With ωB97X-D3(BJ), we obtain for gaseous GaCl3(SMe2)⁺ (doublet, in loosely held pieces, cation of: trichloro(dimethyl sulfide)gallium) a zero point energy (ZPE) of 2.196 eV. Calculations on gaseous SiEt(NMe2)3⁺ (doublet, cation of: tris(dimethylamino)(ethyl)silane) with ωB97X-D3(BJ) yield a zero point energy (ZPE) of 8.616 eV. Calculations on gaseous Al(NCO)3⁺ (doublet, cation of: tris(isocyanato)aluminium) with ωB97X-D3(BJ) yield a zero point energy (ZPE) of 1.103 eV. With ωB97X-D3(BJ), we obtain for gaseous B(SiH3)3 (name: tris(silyl)borane) a zero point energy (ZPE) of 2.134 eV. Calculations on gaseous SeMe(vinyl) (name: methyl(vinyl)selenium) with ωB97X-D3(BJ) yield a zero point energy (ZPE) of 2.200 eV. With ωB97X-D3(BJ), we obtain for gaseous ClF5⁺ (doublet, cation of: chlorine pentafluoride) a zero point energy (ZPE) of 0.419 eV, a harmonic wavenumber of the lowest-frequency vibration of 226 cm⁻¹ and a highest harmonic frequency of 861 cm⁻¹. Calculations on gaseous GeHI3 (name: triiodogermane) with ωB97X-D3(BJ) yield a zero point energy (ZPE) of 0.287 eV, a harmonic wavenumber of the lowest-frequency vibration of 66 cm⁻¹ and a highest harmonic frequency of 2215 cm⁻¹. With ωB97X-D3(BJ), we obtain for gaseous P(OEt)⁻ (doublet, anion of: ethoxophosphorus) a zero point energy (ZPE) of 1.906 eV. With ωB97X-D3(BJ), we obtain for gaseous SiCl2(CO) (name: carbonyldichlorosilicon) a zero point energy (ZPE) of 0.253 eV, a harmonic wavenumber of the lowest-frequency vibration of 47 cm⁻¹ and a highest harmonic frequency of 2271 cm⁻¹. Calculations on gaseous GeH2(OH2) (name: aquadihydridogermanium) with ωB97X-D3(BJ) yield a zero point energy (ZPE) of 1.039 eV, a harmonic wavenumber of the lowest-frequency vibration of 115 cm⁻¹ and a highest harmonic frequency of 3922 cm⁻¹. With ωB97X-D3(BJ), we obtain for gaseous SiMe(SiH3)⁺ (doublet, cation of: methyl(silyl)silicon) a zero point energy (ZPE) of 1.642 eV. Calculations on gaseous P(NH2)3 (name: triaminophosphine) with ωB97X-D3(BJ) yield a zero point energy (ZPE) of 2.212 eV. With ωB97X-D3(BJ), we obtain for gaseous InH2(hmds)⁺ (doublet, cation of: (bis(trimethylsilyl)amido)dihydridoindium) a zero point energy (ZPE) of 6.584 eV. Calculations on gaseous CHCl2I⁻ (doublet, in loosely held pieces, anion of: dichloroiodomethane) with ωB97X-D3(BJ) yield a zero point energy (ZPE) of 0.441 eV, a harmonic wavenumber of the lowest-frequency vibration of 33 cm⁻¹ and a highest harmonic frequency of 3082 cm⁻¹. With ωB97X-D3(BJ), we obtain for gaseous AsH(CF3)⁺ (singlet, rearranged, cation of: hydrido(trifluoromethyl)arsenic) a zero point energy (ZPE) of 0.585 eV, a harmonic wavenumber of the lowest-frequency vibration of 81 cm⁻¹ and a highest harmonic frequency of 2212 cm⁻¹. With ωB97X-D3(BJ), we obtain for gaseous ScF2⁺ (singlet, cation of: scandium difluoride) a zero point energy (ZPE) of 0.111 eV. With ωB97X-D3(BJ), we obtain for gaseous InClBr (name: bromochloroindium) a zero point energy (ZPE) of 0.042 eV. Calculations on gaseous Ir(CO)(PF3)⁺ (singlet, cation of: carbonyl(trifluorophosphine)iridium) with ωB97X-D3(BJ) yield a zero point energy (ZPE) of 0.554 eV, a harmonic wavenumber of the lowest-frequency vibration of 29 cm⁻¹ and a highest harmonic frequency of 2234 cm⁻¹. Calculations on gaseous VO2F⁻ (doublet, anion of: fluorodioxovanadium) with ωB97X-D3(BJ) yield a zero point energy (ZPE) of 0.202 eV. With ωB97X-D3(BJ), we obtain for gaseous TaFCl2 (name: dichlorofluorotantalum) (remark: a ground state's spin is unsure) a zero point energy (ZPE) of 0.114 eV. With ωB97X-D3(BJ), we obtain for gaseous Si(NMe2)(OEt)⁺ (doublet, cation of: (dimethylamido)(ethoxo)silicon) a zero point energy (ZPE) of 4.233 eV. Calculations on gaseous Rh(EtCp)(cod) (name: (1,5-cyclooctadiene)(ethylcyclopentadienyl)rhodium) with ωB97X-D3(BJ) yield a zero point energy (ZPE) of 8.899 eV. Calculations on gaseous NS⁺ (singlet, cation of: nitrogen monosulfide) with ωB97X-D3(BJ) yield a zero point energy (ZPE) of 0.098 eV and an ω<sub>e</sub> of 1578 cm⁻¹. Calculations on gaseous BrCl⁻ (doublet, anion of: bromine monochloride) with ωB97X-D3(BJ) yield a zero point energy (ZPE) of 0.013 eV and an ω<sub>e</sub> of 212 cm⁻¹. Calculations on gaseous Ti(NEtMe)⁻ (triplet, anion of: (ethylmethylamido)titanium) with ωB97X-D3(BJ) yield a zero point energy (ZPE) of 2.959 eV. Calculations on gaseous Mo(NH2)2⁺ (quartet, cation of: diamidomolybdenum) with ωB97X-D3(BJ) yield a zero point energy (ZPE) of 1.373 eV, a harmonic wavenumber of the lowest-frequency vibration of 106 cm⁻¹ and a highest harmonic frequency of 3604 cm⁻¹. Calculations on gaseous Si(O)H2 (name: dihydridooxosilicon) with ωB97X-D3(BJ) yield a zero point energy (ZPE) of 0.510 eV. With ωB97X-D3(BJ), we obtain for gaseous RhCp(cod) (name: (1,5-cyclooctadiene)(cyclopentadienyl)rhodium) a zero point energy (ZPE) of 7.351 eV. With ωB97X-D3(BJ), we obtain for gaseous Li(O2CH)⁻ (doublet, anion of: (formato)lithium) (remark: more diffuse functions might bind the anion more) a zero point energy (ZPE) of 0.638 eV, a harmonic wavenumber of the lowest-frequency vibration of 226 cm⁻¹ and a highest harmonic frequency of 2936 cm⁻¹. With ωB97X-D3(BJ), we obtain for gaseous Ir(OAc)3⁺ (doublet, cation of: tris(acetato)iridium) a zero point energy (ZPE) of 4.284 eV. With ωB97X-D3(BJ), we obtain for gaseous RuF(CO)⁺ (triplet, cation of: carbonylfluororuthenium) (remark: a ground state's spin is unsure) a zero point energy (ZPE) of 0.274 eV. Calculations on gaseous PbMe4 (name: tetramethyllead) with ωB97X-D3(BJ) yield a zero point energy (ZPE) of 3.918 eV.